Computed values

| compound | space group | theory | remark | result |
|---|---|---|---|---|
| trigonal RhC6N6H3 | #162 | GLLB-SC | doubtful | effective mass of electrons 1.92 m_0 |
| TaNb2MoC4 | Cm | PET-OMat-S (machine-learned potential) | - | bulk elastic modulus 290 GPa |